First-principles data

According to r²SCAN+rVV10, Ba2BeBi2 intermetallic [Ibam, no. 72] has a net magnetization of 0.00 μB per atom.
At the r²SCAN+rVV10 level, BaAuBe intermetallic [P63/mmc, no. 194] shows a net magnetization of 0.00 μB per atom.